Computed values

At the PBEsol on r2SCAN geometries level, amorphous TiB$_2$ with one added Re atom (atom relaxed after insertion at the largest voids, unweighted mean over sites) (remark: the same calculation in r2SCAN missed its lab check; a learned potential made the glass; the glass settled further at some sites; single hops understate the barrier to diffusion) shows an E$_m$ of the easiest single hop of 2.27 eV and a solution energy at the saddle point of the lowest-barrier hop, relative to bulk Re of 1.78 eV.
At the RPBE on r2SCAN geometries level, an extra Pd atom in amorphous Hf41Si11N48 (relaxed from the largest voids, mean over sites) (remark: the same calculation in r2SCAN missed its lab check; a learned potential made the glass; single hops understate the barrier to diffusion) shows an E$_m$ of the easiest single hop of 1.34 eV and a solution energy at the saddle point of the lowest-barrier hop, relative to bulk Pd of 0.98 eV.
According to RPBE on r2SCAN geometries, amorphous Ni$_{50}$Zr$_{50}$ with one added Mg atom (atom relaxed after insertion at the largest voids, unweighted mean over sites) (remark: the same calculation in r2SCAN missed its lab check; a learned potential made the glass; single hops understate the barrier to diffusion) has an E$_m$ of the easiest single hop of 1.04 eV.
According to RPBE on r2SCAN geometries, amorphous Cu$_{50}$Ta$_{50}$ with one added Bi atom (atom relaxed after insertion at the largest voids, unweighted mean over sites) (remark: the same calculation in r2SCAN missed its lab check; a learned potential made the glass; other atoms move most in some hops; single hops understate the barrier to diffusion) has an E$_m$ of the easiest single hop of 0.93 eV.
According to PBEsol on r2SCAN geometries, amorphous Cu$_{50}$Zr$_{50}$ with one added La atom (atom relaxed after insertion at the largest voids, unweighted mean over sites) (remark: the same calculation in r2SCAN missed its lab check; a learned potential made the glass; single hops understate the barrier to diffusion) has an E$_m$ of the easiest single hop of 1.46 eV.
At the r2SCAN level, amorphous Ti$_{42}$Si$_8$N$_{50}$ with one added K atom (atom relaxed after insertion at the largest voids, unweighted mean over sites) (remark: this method missed its lab check; a learned potential made the glass; other atoms move most in some hops; single hops understate the barrier to diffusion) shows an E$_m$ of the easiest single hop of 2.71 eV and a solution energy at the saddle point of the lowest-barrier hop, relative to bulk K of 3.61 eV.
According to RPBE on r2SCAN geometries, amorphous Ta$_{50}$N$_{32}$O$_{18}$ with one added Pd atom (atom relaxed after insertion at the largest voids, unweighted mean over sites) (remark: the same calculation in r2SCAN missed its lab check; a learned potential made the glass; the glass settled further at some sites; other atoms move most in some hops; single hops understate the barrier to diffusion) has an E$_m$ of the easiest single hop of 1.20 eV and a solution energy at the saddle point of the lowest-barrier hop, relative to bulk Pd of 2.32 eV.
At the r2SCAN level, an extra Bi atom in amorphous W4N (relaxed from the largest voids, mean over sites) (remark: this method missed its lab check; a learned potential made the glass; the glass settled further at some sites; single hops understate the barrier to diffusion) shows an E$_m$ of the easiest single hop of 2.07 eV and a solution energy at the saddle point of the lowest-barrier hop, relative to bulk Bi of 5.41 eV.
At the RPBE on r2SCAN geometries level, amorphous Ti$_{35}$Al$_{15}$N$_{50}$ with one added Zn atom (atom relaxed after insertion at the largest voids, unweighted mean over sites) (remark: the same calculation in r2SCAN missed its lab check; a learned potential made the glass; single hops understate the barrier to diffusion) shows an E$_m$ of the easiest single hop of 1.20 eV and a solution energy at the saddle point of the lowest-barrier hop, relative to bulk Zn of 2.66 eV.
According to r2SCAN, amorphous Ru$_{80}$P$_{20}$ with one added P atom (atom relaxed after insertion at the largest voids, unweighted mean over sites) (remark: this method missed its lab check; a learned potential made the glass; some hops don't start from their lowest state; other atoms move most in some hops; single hops understate the barrier to diffusion) has an E$_m$ of the easiest single hop of 0.85 eV.
According to RPBE on r2SCAN geometries, amorphous Ta$_{50}$C$_{25}$N$_{25}$ with one added Y atom (atom relaxed after insertion at the largest voids, unweighted mean over sites) (remark: the same calculation in r2SCAN missed its lab check; a learned potential made the glass; single hops understate the barrier to diffusion) has an E$_m$ of the easiest single hop of 2.37 eV and a solution energy at the saddle point of the lowest-barrier hop, relative to bulk Y of 2.41 eV.
At the PBEsol on r2SCAN geometries level, amorphous W$_{64}$B$_{20}$N$_{16}$ with one added Nb atom (atom relaxed after insertion at the largest voids, unweighted mean over sites) (remark: the same calculation in r2SCAN missed its lab check; a learned potential made the glass; single hops understate the barrier to diffusion) shows an E$_m$ of the easiest single hop of 2.72 eV and a solution energy at the saddle point of the lowest-barrier hop, relative to bulk Nb of 2.53 eV.
At the PBEsol on r2SCAN geometries level, an extra W atom in amorphous W36Si14N50 (relaxed from the largest voids, mean over sites) (remark: the same calculation in r2SCAN missed its lab check; a learned potential made the glass; other atoms move most in some hops; single hops understate the barrier to diffusion) shows an E$_m$ of the easiest single hop of 1.87 eV.
According to r2SCAN, an extra Zr atom in amorphous W4N (relaxed from the largest voids, mean over sites) (remark: this method missed its lab check; a learned potential made the glass; other atoms move most in some hops; the glass settled further at some sites; single hops understate the barrier to diffusion) has an E$_m$ of the easiest single hop of 2.48 eV and a solution energy at the saddle point of the lowest-barrier hop, relative to bulk Zr of 2.50 eV.